We ran r²SCAN on Mg3Au4Zn2 (C2/m) and found that its Au-5d N(E_F) per eV per Au atom is 0.053 and its Zn-3d N(E_F) per eV per Zn atom is 0.004.

We ran r²SCAN on monoclinic La₂RhGa (P2₁/m, No. 11) and found that its La-5d N(E_F) per eV per La atom is 0.73, its La-4f N(E_F) per eV per La atom is 0.094, its Rh-4d N(E_F) per eV per Rh atom is 0.24, its Ga-4s N(E_F) per eV per Ga atom is 0.065 and its Ga-4p N(E_F) per eV per Ga atom is 0.63.

When orthorhombic BaRuSi (Cmcm, No. 63) is calculated with r2SCAN+rVV10, the Ba-5d N(E_F) per eV per Ba atom is 0.64, the Ru-4d N(E_F) per eV per Ru atom is 0.52 and the Si-3p N(E_F) per eV per Si atom is 0.33.

When tetragonal NbRu₅Ga₄ (P4/mmm, No. 123) is calculated with r²SCAN, the Nb-4d N(E_F) per eV per Nb atom is 0.20, the Ru-4d N(E_F) per eV per Ru atom is 0.94, the Ga-4s N(E_F) per eV per Ga atom is 0.008 and the Ga-4p N(E_F) per eV per Ga atom is 0.12.

When WCr2Ga (P4/mmm) is calculated with r²SCAN, the W-5d N(E_F) per eV per W atom is 0.063, the Cr-3d N(E_F) per eV per Cr atom is 0.29, the Ga-4s N(E_F) per eV per Ga atom is 0.002 and the Ga-4p N(E_F) per eV per Ga atom is 0.036.

We ran r²SCAN on tetragonal ScTi₂W (P4/mmm, No. 123) and found that its Sc-3d N(E_F) per eV per Sc atom is 0.66, its Ti-3d N(E_F) per eV per Ti atom is 0.81 and its W-5d N(E_F) per eV per W atom is 0.70.

When YbPd2Si2 (I4/mmm) is calculated with r²SCAN, the Yb-5d N(E_F) per eV per Yb atom is 0.48, the Yb-4f N(E_F) per eV per Yb atom is 2.69, the Pd-4d N(E_F) per eV per Pd atom is 0.34 and the Si-3p N(E_F) per eV per Si atom is 0.38.

We ran r²SCAN on orthorhombic CaCuAl₃ (Pnma, No. 62) and found that its Ca-3d N(E_F) per eV per Ca atom is 0.34, its Cu-3d N(E_F) per eV per Cu atom is 0.069 and its Al-3p N(E_F) per eV per Al atom is 0.23.

We ran r2SCAN+rVV10 on monoclinic La₂CuTe₄ (P2₁/m, No. 11) and found that its La-5d N(E_F) per eV per La atom is 0.11, its La-4f N(E_F) per eV per La atom is 0.039, its Cu-3d N(E_F) per eV per Cu atom is 0.044, its Te-5s N(E_F) per eV per Te atom is 0.004 and its Te-5p N(E_F) per eV per Te atom is 0.095.

We ran r²SCAN on tetragonal LaCoPdGe₂ (I4̄m2, No. 119) and found that its La-5d N(E_F) per eV per La atom is 0.54, its La-4f N(E_F) per eV per La atom is 0.065, its Co-3d N(E_F) per eV per Co atom is 0.52, its Pd-4d N(E_F) per eV per Pd atom is 0.18, its Ge-4s N(E_F) per eV per Ge atom is 0.031 and its Ge-4p N(E_F) per eV per Ge atom is 0.23.

When tetragonal Ba₂Ga₅Sn₃ (P4̄m2, No. 115) is calculated with r²SCAN, the Ba-5d N(E_F) per eV per Ba atom is 0.24, the Ga-4s N(E_F) per eV per Ga atom is 0.071, the Ga-4p N(E_F) per eV per Ga atom is 0.23, the Sn-5s N(E_F) per eV per Sn atom is 0.063 and the Sn-5p N(E_F) per eV per Sn atom is 0.22.

When rhombohedral CaSc₃Pt₈ (R3m, No. 160) is calculated with r²SCAN, the Ca-3d N(E_F) per eV per Ca atom is 0.28, the Sc-3d N(E_F) per eV per Sc atom is 0.71 and the Pt-5d N(E_F) per eV per Pt atom is 0.35.